Calculated properties

- amorphous oxide of In and Ga in the atomic ratio 1:2, O atom (bonded to 3 Ga at 1.83 to 2.04 Å), undefected host, quenched structure no. 8: r2SCAN with semicore states (remark: such values missed their lab check; a learned potential made the glass) ¹⁷O NMR quadrupolar coupling parameter C_Q 4.82 MHz
- amorphous oxide of In and Ga in the atomic ratio 1:5, O atom (bonded to 1 In and 2 Ga; 3.58 Å from the defect) at an O vacancy holding two H (charge 0; as two H on metals; the missing O was bonded to 1 In and 2 Ga; nearest metals Ga at 1.6 Å, Ga at 2.1 Å, In at 2.4 Å, Ga at 3.2 Å and Ga at 3.6 Å): LAK on r2SCAN geometries (remark: such values missed their lab check; a learned potential made the glass) ¹⁷O NMR quadrupolar coupling parameter C_Q 4.56 MHz
- amorphous oxide of Ga and Zn in the atomic ratio 2:1, O atom (bonded to 2 Ga and 2 Zn at 1.85 to 2.27 Å), undefected host, quenched structure no. 5: r2SCAN with semicore states (remark: such values missed their lab check; a learned potential made the glass) ¹⁷O NMR quadrupolar coupling parameter C_Q -3.32 MHz
- amorphous oxide of In and Ga in the atomic ratio 2:1, O atom (bonded to 1 In and 2 Ga at 1.83 to 2.27 Å), undefected host, quenched structure no. 7: LAK on r2SCAN geometries (remark: such values missed their lab check; a learned potential made the glass) ¹⁷O NMR quadrupolar coupling parameter C_Q 5.03 MHz
- amorphous oxide of Ga and Zn in the atomic ratio 5:1, O atom (neighbours Ga at 1.86 Å (which has 4 O), Ga at 1.86 Å (4 O), Ga at 1.97 Å (4 O); 2.4 Å from the defect) at an O vacancy (charge 0; the missing O was bonded to 3 Ga; nearest metals Ga at 1.4 Å, Ga at 1.6 Å, Ga at 2.0 Å, Ga at 2.8 Å and Zn at 3.1 Å): r2SCAN (remark: such values missed their lab check; a learned potential made the glass) ¹⁷O NMR quadrupolar coupling parameter C_Q 5.81 MHz, η_Q 0.86
- amorphous InGaZnO4, O atom (neighbours Ga at 1.87 Å (which has 5 O), In at 1.99 Å (5 O), In at 2.17 Å (6 O); 2.56 Å from the defect) at an O vacancy (charge +2; the missing O was bonded to 2 In and 2 Ga; nearest metals In at 2.2 Å, Ga at 2.3 Å, Ga at 2.4 Å, In at 2.7 Å and Ga at 3.3 Å): r2SCAN (remark: such values missed their lab check; a learned potential made the glass) ¹⁷O NMR quadrupolar coupling parameter C_Q 5.19 MHz, η_Q 0.85
- amorphous indium gallium zinc oxide with an atomic ratio of In:Ga:Zn = 2:3:1, O atom (bonded to 1 In and 2 Ga; 3.29 Å from the defect) at an O vacancy with one H 2.5 Å away (charge -1; as H on metal; the missing O was bonded to 2 In, 1 Ga and 1 Zn; the metals nearest to the vacant site are In at 1.6 Å, Ga at 1.7 Å, Zn at 2.3 Å, In at 2.6 Å and In at 3.5 Å): LAK on r2SCAN geometries (remark: such values missed their lab check; a learned potential made the glass; metals trap two of the electrons, and in HSE06 such forms are almost never as stable as charge +1) ¹⁷O NMR quadrupolar coupling parameter C_Q 4.43 MHz